Computed values

We ran r2SCAN on an O atom (bonded to 1 In and 2 Ga; 2.45 Å from the defect) at an O vacancy (charge 0; the missing O was bonded to 2 Ga and 3 Zn; nearest metals Zn at 1.7 Å, Ga at 1.7 Å, Ga at 2.3 Å, Zn at 2.4 Å and Zn at 2.5 Å) in amorphous InGaZnO4 with a low mass density of 5.53 g cm⁻³ (remark: not checked against measurements; a learned potential made the glass; with the core hole its sign may differ) and found that its initial-state O 1s binding-energy shift (relative to its element's mean in the defect-free film) is 0.25 eV and its initial-state O 1s binding-energy shift (relative to the same atom without the defect) is 0.03 eV.